{"compound": "HfZnAl2", "space_group": "P4/mmm", "system": "Cd substituting for Zn, 1 in 8", "method": "r2SCAN+SOC", "DOS within ~0.4 eV of E_F [states/eV per atom]": 0.242}
{"compound": "AgCu2Al", "space_group": "P4mm, no. 99", "system": "neutral missing Cu atom (8-fold site), 32-atom simulation cell", "method": "r2SCAN+SOC", "DOS within ~0.4 eV of E_F [states/eV per atom]": 0.272}
{"compound": "Ta3Ni", "space_group": "Pm-3n, no. 223", "system": "neutral missing Ni atom, 32-atom simulation cell", "method": "v2-sregTM", "DOS within ~0.4 eV of E_F [states/eV per atom]": 1.009}
{"compound": "SrCa2ZnN", "space_group": "Pmmm, no. 47", "system": "Ba substitutional on Sr, substitution level 1/6", "method": "HSE06", "DOS within ~0.4 eV of E_F [states/eV per atom]": 0.547}
{"compound": "Ba2CuAuAs2", "space_group": "C2/m, no. 12", "method": "vdW-DF", "DOS within ~0.4 eV of E_F [states/eV per atom]": 0.138}
{"compound": "NbMo3Se7Te", "space_group": "P1, no. 1", "system": "Sc substitutional on Mo (next to 5 Se and 1 Te), substitution level 1/6", "method": "r2SCAN+D3(BJ)-ATM", "DOS within ~0.4 eV of E_F [states/eV per atom]": 0.556}
{"compound": "TiVMo2N4", "space_group": "P-6m2, no. 187", "system": "F substitutional on N (next to 3 Mo and 3 V), substitution level 1/16", "method": "HSE06", "DOS within ~0.4 eV of E_F [states/eV per atom]": 0.305}
{"compound": "dhcp FeH", "space_group": "P63/mmc", "system": "Co substituting for Fe (site 1 of 2), 6.25% Co", "method": "HSE06", "DOS within ~0.4 eV of E_F [states/eV per atom]": 0.185, "DOS spin polarization near E_F [%]": -57.58, "net spin magnetic moment per cell [μB]": 44.65, "maximum local spin moment [μB]": 2.954}
{"compound": "Ti5Nb3C2N6", "space_group": "Pm, no. 6", "system": "Sb substitutional on Nb (next to 1 C and 5 N), substitution level 1/6", "method": "r2SCAN+SOC", "DOS within ~0.4 eV of E_F [states/eV per atom]": 0.389}
{"compound": "TiRu2IrCo4", "space_group": "C2/m", "system": "Zn substituting for Co (site 1 of 3), 1 in 16", "method": "HSE06", "remark": "doubtful: the cells may be in different spin or electronic states, so their differences needn't come from the stated change", "DOS within ~0.4 eV of E_F [states/eV per atom]": 0.413, "net spin magnetic moment per cell [μB]": 32.99}
{"compound": "CdSn7O8", "space_group": "Pmm2, no. 25", "system": "neutral missing Sn atom (site 3 of 4), 32-atom simulation cell", "method": "vdW-DF-C09", "DOS within ~0.4 eV of E_F [states/eV per atom]": 0.153}
{"compound": "ZrCo4P2", "space_group": "P4_2/mnm, no. 136", "system": "neutral missing Zr atom, 28-atom simulation cell", "method": "r²SCAN", "DOS within ~0.4 eV of E_F [states/eV per atom]": 0.824, "DOS spin polarization near E_F [%]": -27.68, "net spin magnetic moment per cell [μB]": 15.38, "maximum local spin moment [μB]": 1.111}